Computed values

When CuCoPu$_2$O$_8$ (Cmmm, No. 65) is calculated with r²SCAN+U, the c-axis hole effective mass is 2.0 m0 and the hole effective mass along a is 3.2 m0.

When Na2MnCrF7 (P3121) is calculated with HSE06, the theoretical minimum direct band gap is 4.46 eV.

When C$_{18}$H$_{10}$Br$_2$N$_2$O$_4$ (P2$_1$/c, No. 14) is calculated with r²SCAN with spin–orbit coupling, the spin splitting of the valence band is 0.00 meV, the VB spin-splitting coefficient α is 0.00 eV Å, the spin splitting of the conduction band is 0.00 meV and the SOC-induced spin-splitting parameter α (conduction band) is 0.00 eV Å.

We ran r2SCAN on Cr$_2$FeC (Pnma, No. 62) and found that its μ_Fe is 1.64 μB.